{"formula": "Co(0001) (clean surface)", "case": "Mo atom (in Cl4Mo; bonded to 4 Cl, and to 5 Co of the surface) of reacted MoCl5 (split into Cl4Mo (on Co) and Cl (on Co)), adsorption density 1.19 nm⁻²", "xc": "RPBE ΔSCF on r2SCAN+rVV10 geometries", "remark": "its lab check passed, but had no case like this; its calibration, in a metal, may not carry over; other products may be lower; about the mean of a spin-split line; less sure for a transition metal in a compound", "molybdenum 3d5/2 electron binding energy below the Fermi level after calibration against a single experimental peak [eV]": 228.04}
{"formula": "reaction AlH(CH3CH(CH3)O)* → Al(CH3CH(CH3)O)* + H* on Al-terminated γ-TiAl(110)", "xc": "harmonic transition-state theory on rev-vdW-DF2", "remark": "this method missed its lab check on barriers", "log10 of the forward rate coefficient in s⁻¹ at 200 °C": 8.3, "log10 of the forward rate coefficient in s⁻¹ at 300 °C": 9.1, "log10 of the forward rate coefficient in s⁻¹ at 400 °C": 9.7, "log10(k_rev/s⁻¹) at 300 °C, per site at unit coverages": 8.4}
{"formula": "gas-phase reaction Zn(NHtBu)2 → Zn(NH2)(NHtBu) + Me2C=CH2", "xc": "PBE0-D3(BJ)", "remark": "not checked against measurements", "ΔH(298 K) of reaction [kJ/mol]": 67.9, "reaction entropy at 298 K and 1 bar [J/(mol K)]": 196}
{"formula": "two H at a single O vacancy site in amorphous In Zn oxide with In and Zn in the atomic ratio 2:1", "xc": "HISS", "remark": "a learned potential made the glass; not checked against measurements", "std. dev. of ΔEr per H over sites, vacancy filled from H₂ gas, charge 0 when empty and 0 when filled, Fermi level at the conduction band minimum [eV]": 0.23, "std. dev. of ΔEr per H over sites, vacancy filled from H₂ gas, charge +2 when empty and 0 when filled, Fermi level at the conduction band minimum [eV]": 0.60}
{"formula": "reaction ScCp3(g) + 3 Al(CH3CH(CH2)CH3)3(g) → Al3Sc(s) + 3 CpH(g) + 3 CH3CH(CH3)CH3(g) + 6 CH3C(CH2)CH3(g)", "xc": "ωB97M-V with measured sublimation enthalpies and rev-vdW-DF2's formation energy of the solid", "remark": "this method missed its lab check", "reaction enthalpy at 298 K [eV]": 3.89}
{"formula": "OH-terminated α-Al₂O₃(0001) with 15.3 bridging OH nm⁻²", "case": "gain peak (mostly the O-H stretch of hydrogen-bonded OH bonded to two Al; the lower in wavenumber of 2 such) in the infrared difference spectrum (after less before, reacting groups only, field normal to the surface, 20 cm-1 line width) of the step O-H* + Hf(MeCp)2Me(OMe) → O-Hf(MeCp)2(OMe)* + CH4, lateral cell size 1.4 nm²", "xc": "r2SCAN+rVV10", "remark": "not checked against measurements; the product may have lower forms", "IR intensity increase ΔI per cell, as one line of the same peak height [km/mol]": 200}
{"formula": "two-step rhodium thermal ALD on a Rh(111) substrate with a Rh(hfacac)(CO)₂–Al(CH₃)₃ pulse sequence", "case": "doses: 10 Pa for 2 s then 100 Pa for 10 s, with 5 s purges, hfac: hexafluoroacetylacetonate", "xc": "a mean-field microkinetic model on rev-vdW-DF2 (worse than guessing on published processes)", "remark": "this model missed its lab check; the model has no sink for the precursor's carbon, so any that stays limits growth; saturation is unsure, as dense layers rebuild the surface; no growth of Rh, with solid C favoured; that may be false, as this functional puts deposition too far uphill; not yet steady", "net number of Rh atoms deposited per unit area per cycle at 100 °C [atoms/nm²]": 0.00}
{"formula": "the gas-phase dissociative ionization e⁻ + WSCl2 → WCl2 + S⁺ + 2 e⁻", "xc": "B2GP-PLYP-D3(BJ)//ωB97X-D3(BJ)", "remark": "not checked against measurements; a ground state's spin is unsure", "Eth (thermochemical, 0 K) [eV]": 16.03}
{"formula": "gas-phase reaction Pb(NMe2)4 → PbH(NMe2)3 + MeN=CH2", "xc": "CCSD(T)//PBE0-D3(BJ)", "remark": "not checked against measurements", "enthalpy of activation at 298 K (one step) [kJ/mol]": 143.2}
{"formula": "C vacancy near the interface of SiO2 on 4H-SiC(11-20)", "case": "at a depth of 2.2 Å in the 4H-SiC from interface 2, site bound to 4 Si", "xc": "hybrid DFT (HSE06)", "remark": "one site in one model; a metastable level; the defect moves or rebonds away from this site; a charge may be bound only by the small cell; this method missed its lab check; includes rebonding", "vertical charge transition level (charge -2 to -1) above the valence-band maximum of 4H-SiC [eV]": 2.57, "lattice relaxation energy following the vertical -2 → -1 transition [eV]": 0.51, "offset ΔQ of the potential energy minima in the configuration coordinate diagram, -1/-2 [amu^½ Å]": 14.5}
{"formula": "gas-phase reaction cyclo[CH(CH2CH3)CH2CH2CH2CH2CH2] → cyclo[C(CH2CH3)CH2CH2CH2CH2CH] + H2", "xc": "ωB97M-V//PBE0-D3(BJ)", "remark": "not checked against measurements", "enthalpy change for the reaction at 298 K [kJ/mol]": 116.8}
{"formula": "α-MoO₃(010)-supported W_3 cluster (bare support)", "case": "unreacted on the surface", "xc": "rev-vdW-DF2", "remark": "the same calculation in r2SCAN+rVV10 missed its lab check; an atom lies within the surface; may include a change of the surface itself; rests on an intact structure that is metastable against reacting with the surface; the flat form isn't level", "energy of the heaped or upright form less the flat-lying form [eV]": -0.67}
{"formula": "gaseous CF3COF", "case": "name: trifluoroacetyl fluoride", "xc": "B2GP-PLYP-D3(BJ)//ωB97X-D3(BJ)", "IE_v [eV]": 13.11, "IP_ad [eV]": 12.28, "AEA [eV]": 0.51}
{"formula": "the second transition state in the aqueous cleavage of the Si-Cl bond of SiCl2(OH)-Cl by water (helped by HF)", "case": "3 further explicit waters, etchant at 1 mol/L, associative path; at this point: 2 H transfers", "xc": "B3LYP-D4/C-PCM", "distance between the central Si and the leaving Cl [Å]": 2.110, "imaginary frequency magnitude [cm⁻¹]": 447}
{"formula": "β-Ga2O3 (C2/m) with Sc on 1.67% of the Ga sites (6.3×10²⁰ cm⁻³)", "case": "periodic array of neutral dopants, site beside 6 O, at the undoped r2SCAN lattice, no spin-orbit coupling", "xc": "DFT (r2SCAN)", "remark": "not checked against measurements", "CB velocity ratio (doped/undoped, corrected for zone folding, at the EF expected for 1 e⁻ per dopant)": 0.99, "conduction-band unfolding weight at the nominal Fermi energy for one electron per impurity [%]": 98, "site-projected CB weight on Sc (at the filling level for 1 electron/dopant) [%]": 0.3, "projected weight of the undoped conduction band on the atom to be replaced, at the level one electron per dopant would reach [%]": 0.9}
{"formula": "the reaction CN* → C* + N* on Ni/Si-terminated NiSi(111)", "xc": "optB88-vdW//rev-vdW-DF2", "remark": "the same calculation in rev-vdW-DF2 missed its lab check", "activation barrier relative to the adsorbed reactant [eV]": 1.37}
{"formula": "gas-phase silylation Ni(CH2CHCH2)Cp + Si2H6 → Ni(SiH3)Cp + SiH3CH2CHCH2", "xc": "ωB97M-V//ωB97X-D3(BJ)", "remark": "not checked against measurements", "molar reaction enthalpy ΔrH at T = 298 K [kJ/mol]": 59.7, "reaction Gibbs energy ΔrG at 100 °C and 1 bar [kJ/mol]": 34.7, "reaction Gibbs energy ΔrG at 200 °C and 1 bar [kJ/mol]": 28.8, "reaction Gibbs energy ΔrG at 300 °C and 1 bar [kJ/mol]": 23.1, "reaction Gibbs energy ΔrG at 400 °C and 1 bar [kJ/mol]": 17.5}
{"formula": "α-quartz SiO2(0001) with 9.7 geminal silanols per nm², after adsorbing 1.4 HCl per nm²", "case": "reaction HCl(g) → HCl(surface, split or whole), 1.44 nm² cell", "xc": "RPA@PBEsol//r2SCAN+rVV10", "remark": "not checked against measurements", "average ΔE of reaction over the coverage range from zero to the present coverage [eV]": -0.12}
{"formula": "gas-phase ion-pair formation e⁻ + LiMe → Li⁺ + CH3⁻ + e⁻", "xc": "B2GP-PLYP-D3(BJ)//ωB97X-D3(BJ)", "remark": "not checked against measurements", "Eth (thermochemical, 0 K) [eV]": 7.43}
{"formula": "N on O's site in amorphous In-Ga oxide (In:Ga = 1:5)", "case": "at an O site originally bonded to Ga at 1.87 Å, Ga at 1.91 Å, Ga at 1.92 Å", "xc": "HSE06 (relaxed in HSE06)", "remark": "a learned potential made the glass; not checked against measurements, and a related check on crystals missed; one site in one model", "reaction energy Er for occupying the vacant O site from ½N₂ (charge state going from 0 to -1, electron chemical potential at the CBM, negative if downhill) [eV]": -0.23, "reaction energy Er for occupying the vacant O site from ½N₂ (charge state going from +2 to -1, electron chemical potential at the CBM, negative if downhill) [eV]": 0.03}
{"formula": "MoCl₅ on hydroxyl-covered rutile SnO₂ (110) with μ1-OH and bridging OH densities of 4.7 and 4.7 nm⁻², respectively", "case": "molecular adsorbate, areal density 0.78 nm⁻²", "xc": "HSE06-D3//r2SCAN+rVV10", "remark": "not checked against measurements; depends on the slab's thickness", "binding energy to the surface (negative if bound) [eV]": -1.43}
{"formula": "Pt(111) (clean surface)", "case": "C atom (in CO; bonded to O, and to 3 Pt of the surface) of the adsorbed product of the step Mo(CO)6 → Mo(CO)5* + CO*, adsorption density 0.94 nm⁻²", "xc": "r2SCAN ΔSCF on r2SCAN+rVV10 geometries", "remark": "not checked against measurements; the program warned about the relaxation's electronic state; the product may have lower forms", "chemical shift ΔEb of the C 1s photoelectron line after adding the work function of the surface without adsorbates, taking C attached to O and Mo in gas-phase Mo hexacarbonyl as zero [eV]": -1.89, "initial-state part of the C 1s shift (relative to C bonded to O and Mo in gaseous hexacarbonylmolybdenum, after adding the adsorbate-free surface's work function) [eV]": 0.78, "final-state (screening) part of the C 1s shift (relative to C bonded to O and Mo in gaseous hexacarbonylmolybdenum, after adding the adsorbate-free surface's work function) [eV]": -2.67}
{"formula": "gaseous Hf(OiPr)3", "case": "name: triisopropoxohafnium", "xc": "ωB97M-V//ωB97X-D3(BJ)", "Hf 6s AO contribution to the excess-electron MO (optimized anion) [%]": 46, "Hf 5d AO contribution to the excess-electron MO (optimized anion) [%]": 43, "excess-electron orbital weight outside the occupied free-atom shells (relaxed anion) [%]": 6, "r.m.s. radius of the attached electron's orbital in the geometry-optimised anion [Å]": 2.4}
{"formula": "proton dissociation step [Ga(C₂H₃N₃)(H₂O)₅]^3+ <=> [Ga(C₂H₃N₃)(OH)(H₂O)₄]^2+ + H^+ in water", "case": "ligand, in any protonation state: 1,2,4-triazole", "xc": "r2SCAN-D4/SMD//B3LYP-D4 with no outer waters and a literature proton hydration energy", "remark": "the same calculation in ωB97M-V/SMD missed its lab check; the method's mean absolute error on like measurements is 4.0 log units", "pKa (25 °C)": -3.2}
{"formula": "gaseous RuHCl2", "case": "name: dichlorohydridoruthenium", "xc": "ωB97M-V//ωB97X-D3(BJ)", "remark": "not checked against measurements", "IE_v [eV]": 10.17, "IP_ad [eV]": 9.77, "vertical electron affinity (VEA) [eV]": 2.50, "AEA [eV]": 2.70, "anion VDE [eV]": 2.85}
{"formula": "borophosphosilicate glass with three B and two P to 14 Si (modelled as Si28B6P4O75)", "case": "one H2O molecule, at one cell's bottleneck, in a ring of 6 Si, 1 B, 1 P and 8 O atoms, centred 2.13 Å from the nearest atom of the undisturbed glass, closest contact H to O 1.77 Å", "xc": "rev-vdW-DF2 on r2SCAN+rVV10 geometries", "remark": "not checked against measurements; the glass is a bond-switching model; a lower path may be missing", "permeation energy barrier ΔE_perm (top of the easiest pathway through the glass, with the free gas as zero) [eV]": 0.08, "overall diffusion barrier along the optimal minimum-energy path (MEP) through the glass, referenced to the lowest-energy site [eV]": 1.02}
{"formula": "monoclinic (P21/c) Hf0.5Zr0.5O2 with Al on 6.25% of the cation sites and compensating vacancies on 1.56% of the O sites", "case": "clamped to the polar phase's (111) plane at +2% biaxial strain, in its own lowest orientation, one quasi-random Hf15Zr15Al2O63 cell", "xc": "DFT (r2SCAN)", "remark": "not checked against measurements", "mean static dielectric constant at fixed strain": 22.1, "static ε^S33 in the film frame, long axis at ~55° and twofold axis at ~55° to the film normal, normal within the obtuse monoclinic angle": 19.7, "ε∞ (mean)": 4.73, "lowest principal low-frequency permittivity at constant strain, electronic plus ionic": 17.3, "intermediate principal static dielectric constant at constant strain": 20.8, "maximum principal value of the clamped static dielectric tensor (constant strain)": 28.2}
{"formula": "gaseous FeCl3", "case": "name: iron trichloride", "xc": "ωB97M-V//ωB97X-D3(BJ)", "remark": "a ground state's spin is unsure; spin-contaminated", "ΔE_relax (cation, neutral geometry → cation geometry) [eV]": -0.29}
{"formula": "O-site N in amorphous In-Ga mixed oxide ([In]:[Ga] = 1:2)", "case": "oxygen site, original nearest neighbors: Ga 1.82 Å, In 2.10 Å, In 2.21 Å", "xc": "DFT (r2SCAN)", "remark": "a learned potential made the glass; not checked against measurements, and a related check on crystals missed; a single hole may be bound too weakly; one site in one model", "effective U parameter (correlation energy) [eV]": 0.91}
{"formula": "zinc(II) oxide (ZnO)", "case": "Li–H complex (Li(Zn)–Hᵢ), charge 0, atom: Li with 4 O at 1.87 to 2.28 Å and 3 Zn at 2.61 Å, part of the defect", "xc": "PBEsol ΔSCF on r2SCAN geometries", "remark": "such values missed their lab check, which had only other elements", "ΔEB(Li 1s) relative to Li_Zn (q = -1) [eV]": 0.76}
{"formula": "antipolar orthorhombic ZrO₂ (space group Pbca) in which lanthanum and titanium substitute for 12.5% and 6.25% of the cations, respectively, and 3.12% of the oxygen sites are left empty to compensate", "case": "fully relaxed, single Zr₂₆La₄Ti₂O₆₂ SQS", "xc": "DFT (r2SCAN)", "remark": "not checked against measurements; the polar phase is strongly distorted", "relative energy with respect to the ferroelectric Pca2_1 phase [meV per formula unit]": -15.3}
{"formula": "inward diffusion of N at the W(110) surface", "case": "1.8 N atoms/nm², from its most stable site on the surface to that up to 2.15 Å deep", "xc": "r2SCAN+rVV10 on rescaled rev-vdW-DF2 geometries", "overall energy barrier without zero-point correction [eV]": 2.90}